First-principles data

According to DFT (r2SCAN), Ti2AlN/6H-SiC(000-1) has a specific interfacial energy of -0.62 J m⁻².